DFT results

We ran r2SCAN+U shifted to the HSE06 gap on FeMgO₄Rh [P4₁22] and found that its absorption threshold for vertical transitions at α = 1 μm⁻¹ is 2.81 eV, its calculated onset–gap separation (E_onset − E_gap) is 0.06 eV, its absorption threshold for vertical transitions at α = 10 μm⁻¹ is 3.06 eV, its direct absorption coefficient at 589 nm is 0.00 per μm and its ideal solar cell efficiency for a 0.5 μm thick absorber with direct absorption only is 6.9 %.
When Br₆NpSrTl [P-31c] is calculated with r2SCAN+rVV10 shifted to the HSE06 gap, the absorption threshold for vertical transitions at α = 1 μm⁻¹ is 4.67 eV, the calculated onset–gap separation (E_onset − E_gap) is 0.90 eV, the absorption threshold for vertical transitions at α = 10 μm⁻¹ is 4.93 eV, the direct absorption coefficient at 589 nm is 0.00 per μm and the ideal solar cell efficiency for a 0.5 μm thick absorber with direct absorption only is 0.0 %.
When Br₈K₂V₃ [C2/m] is calculated with r2SCAN+U+rVV10 shifted to the HSE06 gap, the absorption threshold for vertical transitions at α = 1 μm⁻¹ is 4.24 eV, the calculated onset–gap separation (E_onset − E_gap) is 0.21 eV, the absorption threshold for vertical transitions at α = 10 μm⁻¹ is 5.77 eV, the direct absorption coefficient at 589 nm is 0.00 per μm and the ideal solar cell efficiency for a 0.5 μm thick absorber with direct absorption only is 0.0 %.
We ran r2SCAN+rVV10 shifted to the HSE06 gap on NaTlCl2 [R-3m] and found that its absorption threshold for vertical transitions at α = 1 μm⁻¹ is 4.62 eV, its calculated onset–gap separation (E_onset − E_gap) is 0.80 eV, its absorption threshold for vertical transitions at α = 10 μm⁻¹ is 4.69 eV, its direct absorption coefficient at 589 nm is 0.00 per μm and its ideal solar cell efficiency for a 0.5 μm thick absorber with direct absorption only is 0.0 %.